* orthorhombic Pt2CuZn8 (Immm): DFT (r2SCAN) elastic stiffness constant C44 44.9 GPa, elastic stiffness constant C55 76.5 GPa, elastic stiffness constant C66 12.5 GPa
* orthorhombic Ta6Mo5Fe (Immm): DFT (r2SCAN) elastic stiffness constant C44 72.9 GPa, elastic stiffness constant C55 127 GPa, elastic stiffness constant C66 71.8 GPa
* monoclinic MgSc3Zr2N6 (C2/m): DFT (r2SCAN) elastic stiffness constant C44 154 GPa, elastic stiffness constant C55 167 GPa, elastic stiffness constant C66 175 GPa, elastic stiffness constant C15 -7.9 GPa, elastic stiffness constant C25 3.4 GPa, elastic stiffness constant C35 3.2 GPa
* monoclinic CoRh2IrO8 (P2/m): r²SCAN+U elastic stiffness constant C11 295 GPa, elastic stiffness constant C12 164 GPa, elastic stiffness constant C13 233 GPa, elastic stiffness constant C22 538 GPa, elastic stiffness constant C23 166 GPa, elastic stiffness constant C33 298 GPa
* monoclinic InSb2Se4Br (C2/m): r²SCAN+rVV10 elastic stiffness constant C11 46.5 GPa, elastic stiffness constant C12 26.3 GPa, elastic stiffness constant C13 19.0 GPa, elastic stiffness constant C22 82.3 GPa, elastic stiffness constant C23 18.1 GPa, elastic stiffness constant C33 43.2 GPa
* orthorhombic caesium telluride (Pnma): r²SCAN+rVV10 elastic stiffness constant C11 8.1 GPa, elastic stiffness constant C12 10.0 GPa, elastic stiffness constant C13 4.1 GPa, elastic stiffness constant C22 25.5 GPa, elastic stiffness constant C23 15.1 GPa, elastic stiffness constant C33 21.3 GPa
* monoclinic Sr5V2N6 (C2/c): DFT (r2SCAN) elastic stiffness constant C44 44.2 GPa, elastic stiffness constant C55 43.0 GPa, elastic stiffness constant C66 38.4 GPa, elastic stiffness constant C15 -2.9 GPa, elastic stiffness constant C25 0.0 GPa, elastic stiffness constant C35 -21.4 GPa
* monoclinic NaY(PO4)F (C2/m): DFT (r2SCAN) elastic stiffness constant C44 47.2 GPa, elastic stiffness constant C55 74.1 GPa, elastic stiffness constant C66 28.4 GPa, elastic stiffness constant C15 5.2 GPa, elastic stiffness constant C25 -14.1 GPa, elastic stiffness constant C35 4.0 GPa
* margarosanite (Ca2PbSi3O9): DFT (r2SCAN) elastic stiffness constant C24 2.2 GPa, elastic stiffness constant C25 -7.4 GPa, elastic stiffness constant C26 -7.5 GPa, elastic stiffness constant C34 8.2 GPa, elastic stiffness constant C35 -0.2 GPa, elastic stiffness constant C36 0.7 GPa
* triclinic Na6Zn(SO4)4·2H2O (P-1): DFT (r2SCAN) elastic stiffness constant C11 68.0 GPa, elastic stiffness constant C12 20.7 GPa, elastic stiffness constant C13 35.6 GPa, elastic stiffness constant C22 71.7 GPa, elastic stiffness constant C23 27.6 GPa, elastic stiffness constant C33 93.4 GPa
* monoclinic potassium tetrafluoromanganate(III) (P21/c): r²SCAN+U elastic stiffness constant C11 62.0 GPa, elastic stiffness constant C12 19.0 GPa, elastic stiffness constant C13 22.8 GPa, elastic stiffness constant C22 100 GPa, elastic stiffness constant C23 19.0 GPa, elastic stiffness constant C33 114 GPa
* V2Si2O7 (P-1): r²SCAN+U elastic stiffness constant C45 -15.2 GPa, elastic stiffness constant C46 -5.5 GPa, elastic stiffness constant C56 -7.3 GPa